Crystal	System	Functional	Remark	Result
C on Ga's site with added H near the interface of Al2O3 on GaN(0001)	3.3 Å into the GaN from interface 1, the Ga face, (0001), of GaN against Al2O3	HISS	one site in one model; the passivant doesn't stay bonded at the defect; the same calculation in HSE06 missed its lab check	energy of the +2/0 transition level relative to the valence-band edge of GaN 2.66 eV
interface-adjacent H interstitial in the SiO2/GaN(1-100) heterostructure	1.3 Å into GaN from interface 2, bonded to 1 N in charge state +1 and to 3 Ga in charge state -1	r2SCAN	one site in one model; one charge is only metastable; the H stays a proton, with its electrons on the stack's own atoms; its depth differs with its charge; the same calculation in HSE06 missed its lab check	energy of the 0/-1 transition level relative to the valence-band edge of GaN 2.38 eV